Calculated properties

| compound | symmetry | system | theory | remark | ³¹P principal hyperfine coupling constant (smallest in magnitude) [MHz] | ³¹P hyperfine parameter A_yy (principal value of intermediate magnitude) [MHz] | largest-magnitude principal value of the ³¹P hyperfine tensor [MHz] |
|---|---|---|---|---|---|---|---|
| zinc-blende GaP | F-43m | O on P's site next to a vacancy of Ga, charge 0, spin 1, about C3v symmetry, nucleus: P with 3 Ga at 2.34 to 2.36 Å, with the most spin, mean of 3 alike | HSE06 | the isotropic part lacks core polarization | 170 | 174 | 405 |